Computed values

* monoclinic Ga2O3, In-Zn pair (InGa–ZnGa): r²SCAN ε(+1/0) − Ev -0.04 eV, ε(0/-1) − Ev 0.38 eV
* monoclinic NiPdSi2 (P21/m), (10-1) facet, terminated by Si over Si and NiPd: r²SCAN out-of-plane displacement of outer silicon atoms (positive away from the slab centre) -0.05 angstrom
* Ti3Sb (Pm-3n), dilute Cu solute: r²SCAN (remark: it replaces Sb) ΔH_sol at saturation 0.65 eV, ΔV -5.3 Å³ per solute atom, μ_solute 0.1 Bohr magnetons
* orthorhombic BaSi2O5 (Pnma), vacant Ba site (VBa): r²SCAN with HSE06 band edges no. of unpaired electrons for defect charge -1 1, no. of unpaired electrons for defect charge -2 0.00
* Ba2ScO3F (I4mm), Ba vacancy, site 2a at 0 0 0: HSE ε(0/-1) − Ev 0.62 eV, Ec − ε(0/-1) 4.42 eV, ε(-1/-2) − Ev 0.65 eV, Ec − ε(-1/-2) 4.39 eV
* Sb3AsS6 (Pmc21), (010) surface, ending in S over As, S, S and Sb, from the bulk band edges: HSE electron affinity (EA) 5.27 eV
* monoclinic Ba7In2Se6F8 (C2/m), neutral vacant Se site (VSe), under Se-rich conditions, 4i site with fractional coordinates 0.24, 0, 0.85: r²SCAN formation energy before relaxation 2.84 eV, net magnetic moment change Δμ 0.0 Bohr magnetons
* orthorhombic Pr3OsO7 (Cmcm), (101) facet, terminated by O over O and O, from the bulk band edges: r²SCAN (remark: 4f levels left out) electron affinity (EA) 3.92 eV
* MgHg3S4 (P-43m), Li on Hg's site, in the growth that favours it most: r²SCAN+rVV10 with HSE06 band edges ΔHf (EF = E_VBM + Eg/2) 0.37 eV
* rhombohedral Ba2PtGa (R3m): r²SCAN+rVV10 magnetization 0.060 T, spin polarization P at the Fermi energy -15 %
* monoclinic HfO2 (P21/c), Nb on Hf's site next to interstitial N: HSE (remark: Nb_Hf–N_i can rearrange into a lower defect; shallow levels aren't counted) highest stable charge state 4 e, lower limit of the stable charge-state range -4 e
* cubic Ta3Cr3C (Fd-3m), (110) facet, terminated by Ta2Cr3C over Cr and, on the other side, terminated by Cr over 2 Ta: r²SCAN surface energy γ̄ (mean of top and bottom surfaces) 3.42 J/m^2, average tensile surface stress (τ11 + τ22)/2 3.2 N/m
* KBr, K migration by the vacancy mechanism, rock-salt, charge -1: RPA+ on HSE06's orbitals migration barrier for the shortest hop (4.67 Å) 0.68 eV
* triclinic Pr5Si2O8(SeO3)3F (P-1), O on the F site (OF): r²SCAN with HSE06 band edges no. of unpaired electrons for defect charge +1 0.00, no. of unpaired electrons for defect charge 0 1, no. of unpaired electrons for defect charge -1 0.00
* orthorhombic Zn2AlO2N (Cmc21), Li substitutional on Zn (LiZn), atomic chemical potentials pinned by the products of host decomposition: r²SCAN with HSE06 band edges (remark: further charges may be stable) formation energy at the VBM for charge state 0 1.91 eV, formation energy at the VBM for charge state -1 3.56 eV
* monoclinic Bi3In5S12 (C2/m), Mg substitutional on In (MgIn), 2c lattice site at (0, 0, 0.5) in reduced coordinates: r²SCAN with HSE06 band edges (remark: further charges may be stable) ε(+1/-1) − Ev 0.11 eV, Ec − ε(+1/-1) 1.98 eV
* wurtzite CdS (P63mc), Cd on the S site (CdS), in the growth environment that most promotes this defect: r²SCAN+rVV10 with HSE06 band edges formation energy at the VBM for charge state +2 -0.72 eV
* 15R-SiC (R3m), native Si interstitial (Si_i): r²SCAN with HSE06 band edges (remark: further charges may be stable) zero-phonon line for hole capture in charge state +3 1.43 eV, relaxation energy for hole capture in charge state +3 1.67 eV
* monoclinic Ni3Cu (C2/m), (001) facet, terminated by half a layer of Cu over Ni: r²SCAN E_surf 2.29 J/m^2
* CrB-type NbB, (001) facet, terminated by NbB over NbB: r²SCAN E_surf 3.32 J/m^2
* monoclinic ordered Hf0.5Zr0.5O2 (Pc), Al-La pair (AlHf–LaHf), modeled as an ordered alloy: PBE0 (remark: the host may rearrange around Al_Hf–La_Hf(+2); the host may rearrange around Al_Hf(+1); the host may rearrange around La_Hf(+1)) complex binding energy ((Al_Hf-La_Hf)•• formed from Al_Hf• + La_Hf•, positive = bound) 1.36 eV
* trigonal ordered Ba0.5Ca0.5CrO4 (P-3m1), (10-12) facet, terminated by O over CrO3, from the bulk band edges: HSE IP 8.36 eV
* tetragonal NbVO5 (P4/nmm), (001) facet, terminated by O over Nb and 4 O, from the bulk band edges: HSE IP 9.69 eV
* tetragonal Al2SeS2 (I41md), (100) facet, terminated by Al over half a layer of S and Al2Se2S2: r²SCAN+rVV10 E_surf 0.68 J/m^2
* monoclinic SrAl4O7 (C2/c), vacant Al site (VAl), 8f site at (0.12, 0.44, 0.77): HSE (remark: further charges may be stable) ε(-2/-3) − Ev 3.27 eV, Ec − ε(-2/-3) 2.28 eV
* monoclinic ZrO2 (P21/c), Co on Zr's site: r²SCAN with HSE06 band edges no. of unpaired electrons for defect charge +3 0.00, no. of unpaired electrons for defect charge +2 1, no. of unpaired electrons for defect charge +1 2, no. of unpaired electrons for defect charge 0 1, no. of unpaired electrons for defect charge -1 4, no. of unpaired electrons for defect charge -2 3
* TlI (Cmcm), (001) surface, ending in half a plane of TlI over TlI, from the bulk band edges: r²SCAN+rVV10 IP 5.66 eV; vs experimental value: TlI (Cmcm): ionisation energy = 5.6 eV (p-type)
* mu-W6Fe7, (01-12) facet, terminated by W2Fe2 over Fe: r²SCAN workfunction 4.54 eV
* In4Te3Se (P2/c), (10-1) surface, ending in In4Te3Se over In4Te3Se: r²SCAN+rVV10 half the trace of the surface stress tensor (tensile positive) 1.4 N/m
* tetragonal Zr3Cu4Si6 (I4/mmm), (107) facet, terminated by Cu over ZrSi: r²SCAN E_surf 1.66 J/m^2
* orthorhombic Rb2Pd3Se4 (Fddd), (001) facet, terminated by Rb over 2 Se, from the bulk band edges: r²SCAN+rVV10 electron affinity (EA) 2.71 eV
* defect chalcopyrite ZnGa2Se4 (I-4), self-trapped electron polaron: r²SCAN (remark: no self-trapped carrier was found) E_trap 0.00 eV